Crystal; Symmetry; System; Functional; Remark; Result
bare tetragonal SrTiO3(001), TiO2-ended; -; ordered monolayer of the phosphonic acid C12H27O3P (R-PO(OH)2 → RPO3H* + H*, R = dodecyl, H* on a surface anion), Γ = 4.95 molecules nm⁻², 3/cell; BEEF-vdW on rev-vdW-DF2 geometries; "this kind of calculation missed its lab check; such changes were mostly too negative; a proton has passed between the heads, so the equation gives their average form"; Φ_coated − Φ_uncoated (step in E_vac at zero band bending) -0.68 eV
ScF3(100) surface at a six-coordinate site; -; reaction Sc(CO)* + 3 F* → Sc vacancy + ScF3(CO)(g) at a top Sc atom (originally bonded to 6 F), in-plane supercell area: 1.62 nm2; HSE06-D3(BJ)//r2SCAN+rVV10; "not checked against measurements; a state may be metastable; includes a rearrangement of the surface; the vacancy's form may be peculiar to r2SCAN+rVV10"; desorption energy (E_des) of the etch product 4.70 eV
non-crystalline In–Ga–Zn oxide with [In]:[Ga]:[Zn] = 2:3:1; -; "In atom (bonded to 5 O; 3.10 Å from the defect) at interstitial H (charge +1; as a hydroxyl; nearest metals Ga at 2.5 Å, In at 2.6 Å, In at 2.8 Å, In at 2.8 Å and In at 3.1 Å)"; DFT (r2SCAN); "not checked against measurements; a learned potential made the glass; without the cell's charged background, about 0.2 eV higher per unit of positive charge; with the core hole its sign may differ"; "In 1s BE shift (initial state only) vs. mean In BE of the defect-free film -0.15 eV; initial-state In 1s core-level shift (CLS) from the same atom's binding energy in the pristine structure 0.07 eV"
HfZrO4; P-1, No. 2; Re incorporated on the Hf sublattice, ordered phase of the alloy; G0W0@r2SCAN + r2SCAN relaxation energies; "spin-orbit coupling matters here, and is left out; less sure for a partly filled d or f shell; the host's gap may be too narrow; not converged with the cell's size; not checked against measurements"; (3+/2+) CTL above the VBM 1.33 eV
(2×1)-reconstructed Ge(100) with one Cl on every dimer atom after Cl→F exchange of 0.8 per nm²; -; reaction Cl(surface) + 1/2 F2(g) → F(surface) + 1/2 Cl2(g), in-plane supercell area: 1.28 nm2; rev-vdW-DF2//r2SCAN+rVV10; r2SCAN+rVV10 missed its lab check on metals; ΔE_r averaged over coverage from 0 to this value -1.46 eV
AlN(0001), with OH on three in four of the top Al atoms and H2O on the rest; -; "C atom (in C2H3O2; bonded to 3 H and C) of reacted acetic acid (split into C2H3O2 (on Al) and H (on O)), coverage 1.00 per nm²"; PBEsol ΔSCF on r2SCAN+rVV10 geometries; "not checked against measurements; the slab has an unscreened polarization field; the surface is metastable, as it has a lower form; other products may be lower"; C 1s core-level shift with respect to C bound to 3 H and another C in gaseous AcOH -1.57 eV
CH3C* + O* → CH2C* + OH* on Ir(100); -; -; RPBE//rev-vdW-DF2; not checked against measurements; reaction energy at infinite separation of the adsorbed species 0.17 eV
vacuum-separated HfO2 (100) slab containing 6 cation planes and constructed from the antipolar orthorhombic structure (space group Pbca); -; indexed using lattice constants 10.0 × 5.2 × 5.0 Å, double-sided O adsorption as peroxo species, +2 O per face per lateral cell of 26 Å²; LDA on r2SCAN+rVV10 geometries; "not checked against measurements; the bare film is only metastable"; E_ads per O bound as peroxide (vs. bare film + O2, negative if favorable) -0.219 eV
TiN(001)/monoclinic HfO2(010)/TiN(001) capacitor; -; "added O atom (bonded to 5 Ti at 2.09 to 2.22 Å; 2.3 Å into the electrode from the electrode's outer plane) at interstitial O (2.3 Å into the electrode from the electrode's outer plane) in a stack"; LAK ΔSCF on r2SCAN geometries; "atoms' shifts narrowly missed their lab check; one small model of the interface; the stack has a lower, rebuilt form; includes a wider rearrangement of the stack; atoms move off their sites; the shift's zero is unsure by a few tenths of an eV; includes this model's interface dipole"; O 1s binding energy minus its mean over atoms 3 to 5.5 Å from the metal in monoclinic HfO2(010) without the defect -0.40 eV
monoclinic ZrO2; P21/c, No. 14; defect pair of Hf incorporated on the Zr sublattice and an O self-interstitial, charge +1, spin 1/2, about C1 symmetry, nucleus: Zr with 7 O at 2.07 to 2.27 Å, 3.23 Å from the atom with the most spin; DD-PBE0 on HSE06 geometries; "this charge is never the stable one; the isotropic part is numerically unsure by about 3 MHz; the isotropic part lacks core polarization"; ⁹¹Zr isotropic hyperfine coupling constant 3.57 MHz
non-crystalline In–Ga–Zn oxide with [In]:[Ga]:[Zn] = 1:1:4; -; "O atom (bonded to 2 Ga and 2 Zn; 3.85 Å from the defect) at interstitial H (charge -1; as a hydroxyl; nearest metals Zn at 2.3 Å, Zn at 2.5 Å, Zn at 2.5 Å, Zn at 2.6 Å and Ga at 2.9 Å)"; DFT (r2SCAN); "not checked against measurements; a learned potential made the glass; it may ionize in a larger cell; metals trap two of the electrons, and in HSE06 such forms are almost never as stable as charge +1; includes a lasting rearrangement of the glass; without the cell's charged background, about 0.2 eV higher per unit of positive charge; with the core hole its sign may differ"; "O 1s BE shift (initial state only) vs. mean O BE of the defect-free film 1.08 eV; initial-state O 1s core-level shift (CLS) from the same atom's binding energy in the pristine structure -0.02 eV"
amorphous Ga-Zn oxide (Ga:Zn = 2:1); -; "Ga atom (bonded to 4 O; 2.91 Å from the defect) at an O vacancy with one H 3.0 Å away (charge -1; as H on metal; the missing O was bonded to 2 Ga and 2 Zn; the metals nearest to the vacant site are Ga at 1.1 Å, Ga at 1.7 Å, Zn at 2.5 Å, Ga at 3.2 Å and Zn at 3.4 Å)"; DFT (r2SCAN); "such values missed their lab check; a learned potential made the glass; metals trap two of the electrons; includes a lasting rearrangement of the glass"; "C_Q(⁷¹Ga) -10.4 MHz; EFG tensor asymmetry 0.87"